Crystal & Space group & Method & Calculated band gap [eV] \\
\hline
CsYGeBr6 & P312, No. 149 & HSE06 & 4.4 \\
RbTlHgBr4 & P21/m & HSE06 & 3.6 \\